DFT results

FeB-type hafnium monosilicide, at 300 K by r²SCAN → median mean free path of heat-carrying phonons 160 nm, median phonon group velocity (heat-carrying modes) 2.5 km/s, τ_median of heat-conducting phonons 69 ps